Simulation summary

Y2OS2 (space group P21/c)
functional: r²SCAN
electrons per atom (filled shells, Y 4d): 1.5
band centre from the valence band top (filled shells, Y 4d): -3.12 eV
electrons per atom (filled shells, O 2p): 4.9
band centre from the valence band top (filled shells, O 2p): -3.10 eV
electrons per atom (filled shells, S 3p): 4.8
band centre from the valence band top (filled shells, S 3p): -1.74 eV

CaAu5Ge2 (space group Immm)
functional: r²SCAN
remark: elastically unstable
elastic constant (C11): 62.9 GPa
elastic constant (C12): 65.6 GPa
elastic constant (C13): 66.7 GPa
elastic constant (C22): 172 GPa
elastic constant (C23): 89.9 GPa
elastic constant (C33): 126 GPa

C10H9Br4N3Pt (space group P21/m)
functional: r²SCAN + spin-orbit coupling
valence spin splitting: 0.00 meV
valence spin splitting coefficient α: 0.00 eV Å
conduction spin splitting: 0.00 meV
conduction spin splitting coefficient α: 0.00 eV Å

RhRuSi2 (space group Cm)
functional: r²SCAN
nearest neighbours (Rh–Si): 2.43 Å
nearest neighbours (Ru–Si): 2.46 Å